Simulation summary

Task: estimate the r2SCAN + SOC result for p-type transport in Sr2Nb2O7 (strontium pyroniobate) (Cmcm, #63).
Answer: highest power factor over relaxation time (300 K) 12 ×10¹⁰ W/(m K² s), highest power factor over relaxation time (600 K) 24 ×10¹⁰ W/(m K² s) and highest power factor over relaxation time (900 K) 32 ×10¹⁰ W/(m K² s)

Task: estimate the r2SCAN + SOC result for holes in Ca2BiO2(AsO4) (Cmc21) (remark: The holes are so heavy that they may hop rather than move in bands, which the calculation assumes).
Answer: highest power factor over relaxation time (300 K) 7.7 ×10¹⁰ W/(m K² s), highest power factor over relaxation time (600 K) 10 ×10¹⁰ W/(m K² s) and highest power factor over relaxation time (900 K) 10 ×10¹⁰ W/(m K² s)